Computed values

Tl2CaPaS4 (P2/m) / r²SCAN+rVV10 / nearest neighbours (Pa–S): 2.68 Å / nearest neighbours (Ca–S): 2.82 Å / nearest neighbours (Tl–S): 3.17 Å
C16H18N4Na2O12V2 (P-1) / r²SCAN+rVV10 / nearest neighbours (Na–O): 2.27 Å
CsKS (Pnma) / r²SCAN+rVV10 / nearest neighbours (K–S): 3.15 Å / nearest neighbours (Cs–S): 3.48 Å
FeB-type YbAg / r²SCAN / nearest neighbours (Ag–Ag): 2.88 Å / nearest neighbours (Yb–Ag): 3.11 Å
Ca2MnNi4Ge3 (P-4m2) / r²SCAN / nearest neighbours (Ni–Ge): 2.36 Å / nearest neighbours (Mn–Ni): 2.41 Å / nearest neighbours (Ca–Ge): 3.10 Å
KCuVCl6 (C2) / r²SCAN+U+rVV10 / nearest neighbours (Cu–Cl): 2.29 Å / nearest neighbours (V–Cl): 2.30 Å / nearest neighbours (K–Cl): 3.06 Å
Y2SiSe (C2/c) / r²SCAN / nearest neighbours (Y–Si): 2.86 Å / nearest neighbours (Y–Se): 2.94 Å
Bi3SbS6 (Cmc21) / r²SCAN+rVV10 / nearest neighbours (Sb–S): 2.48 Å / nearest neighbours (Bi–S): 2.63 Å
PbNiOsO6 (P312) / r²SCAN+U / nearest neighbours (Os–O): 1.86 Å / nearest neighbours (Ni–O): 2.02 Å / nearest neighbours (Pb–O): 2.46 Å
C8H7ClO3 (P21) / r²SCAN+rVV10 / nearest neighbours (H–O): 0.98 Å / nearest neighbours (C–H): 1.08 Å / nearest neighbours (C–O): 1.22 Å / nearest neighbours (C–C): 1.39 Å / nearest neighbours (C–Cl): 1.74 Å
La6CoRu2Au (R3) / r²SCAN / nearest neighbours (La–Co): 2.71 Å / nearest neighbours (La–Ru): 2.86 Å / nearest neighbours (La–Au): 3.05 Å
SrNi2Sb2 (I4/mmm) / r²SCAN / nearest neighbours (Ni–Sb): 2.51 Å / nearest neighbours (Sr–Sb): 3.49 Å
V4Rh4Ir5 (I4/m) / r²SCAN / nearest neighbours (V–Rh): 2.57 Å / nearest neighbours (V–Ir): 2.63 Å
Ta3W5 (Im-3m) / r²SCAN / nearest neighbours (Ta–W): 2.78 Å / nearest neighbours (W–W): 2.78 Å
Sc2GeAt2 (R-3m) / r²SCAN+rVV10 / nearest neighbours (Sc–Ge): 2.74 Å / nearest neighbours (Sc–At): 3.08 Å
TiAgAu4 (Pmmm) / r²SCAN / nearest neighbours (Ti–Au): 2.82 Å / nearest neighbours (Au–Au): 2.84 Å / nearest neighbours (Ag–Au): 2.88 Å
Y4Sc3 (C2/m) / r²SCAN / nearest neighbours (Y–Sc): 3.36 Å / nearest neighbours (Sc–Sc): 3.38 Å
LaSbOSe2 (P4/nmm) / r²SCAN+rVV10 / nearest neighbours (La–O): 2.38 Å / nearest neighbours (Sb–Se): 2.53 Å
K2MnU2Se6 (C2/m) / r²SCAN+rVV10 / nearest neighbours (Mn–Se): 2.75 Å / nearest neighbours (U–Se): 2.83 Å / nearest neighbours (K–Se): 3.27 Å
Cd2Co3O8 (P-1) / r²SCAN+U / nearest neighbours (Co–O): 1.78 Å / nearest neighbours (Cd–O): 2.20 Å
Ag5Au2Bi (Immm) / r²SCAN / nearest neighbours (Ag–Au): 2.78 Å / nearest neighbours (Bi–Bi): 3.02 Å
CuZn3O(PO4)2 (C2/m) / r²SCAN / nearest neighbours (P–O): 1.51 Å / nearest neighbours (Zn–O): 1.86 Å / nearest neighbours (Cu–O): 1.99 Å
MnRhGa (P63/mmc) / r²SCAN / nearest neighbours (Rh–Ga): 2.47 Å / nearest neighbours (Mn–Mn): 2.67 Å
Sr2ZnBi2 (Cmc21) / r²SCAN+rVV10 / nearest neighbours (Zn–Bi): 2.83 Å / nearest neighbours (Sr–Bi): 3.28 Å
Cu4AgZn5 (P4/mmm) / r²SCAN / nearest neighbours (Cu–Zn): 2.52 Å / nearest neighbours (Ag–Zn): 2.75 Å
LaNiAuGe2 (I-4m2) / r²SCAN / nearest neighbours (Au–Ge): 2.52 Å / nearest neighbours (Ni–Ge): 2.52 Å / nearest neighbours (La–Ge): 3.31 Å
Mg4NiGa3 (Pmm2) / r²SCAN / nearest neighbours (Ni–Ga): 2.41 Å / nearest neighbours (Ga–Ga): 2.58 Å / nearest neighbours (Mg–Ni): 2.66 Å / nearest neighbours (Mg–Ga): 2.74 Å
La2Ag4Zn3 (Fmmm) / r²SCAN / nearest neighbours (Zn–Zn): 2.70 Å / nearest neighbours (Ag–Ag): 2.82 Å / nearest neighbours (La–Ag): 3.17 Å
RbPbIrBr6 (P-31c) / r²SCAN+rVV10 / nearest neighbours (Ir–Br): 2.50 Å / nearest neighbours (Pb–Br): 3.04 Å / nearest neighbours (Rb–Br): 3.33 Å
La2Mg16Ru (R3m) / r²SCAN / nearest neighbours (La–Ru): 2.49 Å / nearest neighbours (Mg–Mg): 2.88 Å / nearest neighbours (Mg–Ru): 2.90 Å / nearest neighbours (La–Mg): 3.44 Å
Sr2Ca6Mn8O21 (P1) / r²SCAN+U / nearest neighbours (Mn–O): 1.83 Å / nearest neighbours (Ca–O): 2.24 Å / nearest neighbours (Sr–O): 2.41 Å
CuFeBr3Cl (P1) / r²SCAN+U+rVV10 / nearest neighbours (Fe–Cl): 2.24 Å / nearest neighbours (Cu–Cl): 2.28 Å / nearest neighbours (Fe–Br): 2.37 Å